At the r²SCAN+rVV10 level, Cs4Ca3PuCl12 [Im-3m] shows an energy above the ground-state hull of 17 meV per atom, a cohesive energy of 4.05 eV atom⁻¹, a D_calc of 3.44 g/cm^3 and a formation energy with SOC of -2.569 eV atom⁻¹.

According to r²SCAN+U+rVV10 shifted to the HSE06 gap, Br6MnNa3 [C2/c] has a principal refractive index at 589 nm (axis inclined 45° to c) of 1.29, a n (E ∥ b, λ = 589 nm) of 1.62 and a refractive index at 589 nm for light polarized at 43° to a of 1.56.

According to r2SCAN, Rb2Na2IrO4 [P21/c] has an energy above the ground-state hull of 0.0 meV per atom, a cohesive energy of 3.87 eV atom⁻¹, a D_calc of 5.18 g/cm^3 and a formation energy with SOC of -1.411 eV atom⁻¹.

According to r2SCAN, Ca2Na3O6Tc [C2/m] has an electron density-of-states effective mass of 15 mₑ, an effective density of states at the conduction band edge at 300 K of 1.4e+21 cm⁻³, an energy offset of the next same-spin conduction band of 2.94 eV, an energy separation to the opposite-spin conduction band minimum of 0.77 eV, a hole mass of 5.7 mₑ and a hole DOS mass m_dh of 7.1 mₑ.

According to r²SCAN+rVV10, C10H8Cu3I3N2S [P-1] has an average volume of nitrogen atoms by Bader partitioning of 12.2 Å³, an average volume of hydrogen atoms by Bader partitioning of 6.2 Å³, an average volume of copper atoms by Bader partitioning of 14.7 Å³, an average volume of carbon atoms by Bader partitioning of 10.0 Å³, an average volume of sulfur atoms by Bader partitioning of 21.6 Å³ and an average volume of iodine atoms by Bader partitioning of 44.4 Å³.

At the r2SCAN level, Ag4La5Mg4 [I4/m] shows an electric field gradient V_zz at Mg of 0.79 ×10²¹ V/m², an asymmetry parameter of the electric field gradient at Mg of 0.26, an unsigned quadrupole coupling constant (QCC) of Mg of 3.82 MHz, a maximum magnesium nuclear quadrupole resonance (NQR) frequency of 1.13 MHz, an electric field gradient V_zz at Ag of 9.26 ×10²¹ V/m² and an asymmetry parameter of the electric field gradient at Ag of 0.80.

According to r2SCAN, InLa12Ru6 [Im-3] has a D_calc of 7.20 g/cm^3.

At the r2SCAN level, BaP2RhTi [I-4m2] shows a position of the reflectivity dip of 640 nm and a reflectance at the dip minimum of 32 %.

At the r2SCAN level, Li6S7Sb2 [C2/m] shows a DOS at E_F of 0.062 per eV per atom.

According to r2SCAN, CoHo8In3 [P63mc] has a mean Bader effective charge Q_B of Ho of 1.14 e, a mean Bader effective charge Q_B of Co of -2.64 e and a mean Bader effective charge Q_B of In of -2.17 e.

According to HSE06, C14H18O10S2 [P-1] has a calculated min. direct gap of 4.35 eV and a calculated band gap including spin-orbit coupling of 4.29 eV.

According to r2SCAN, Ag2InY [P63/mmc] has a volume-normalised absorption cross-section of a small spherical particle in water over 400–700 nm of 18 μm²/μm³ and a volume-normalised absorption cross-section of a small spherical particle in water over 700–1350 nm of 9.6 μm²/μm³.

According to r2SCAN, BaRhP [P213] has a position of the reflectivity dip of 750 nm and a reflectance at the dip minimum of 39 %.

According to r2SCAN, Ca5Cu3 [P4/mmm] has an average imaginary part of the interband relative permittivity (800–2500 nm) of 17.

At the r2SCAN level, N6Sr5Ti2 [P-1] shows a 11 component of the elastic stiffness tensor in Voigt notation of 145 GPa, a 12 component of the elastic stiffness tensor in Voigt notation of 48.8 GPa, a 13 component of the elastic stiffness tensor in Voigt notation of 43.6 GPa, a 22 component of the elastic stiffness tensor in Voigt notation of 158 GPa, a 23 component of the elastic stiffness tensor in Voigt notation of 53.6 GPa and a 33 component of the elastic stiffness tensor in Voigt notation of 128 GPa.

At the r2SCAN level, K2PaSbO6 [P4/mmm] shows a hole eff. mass (ab plane) of 4.3 mₑ and a m_h* (∥ c) of 1.8 mₑ.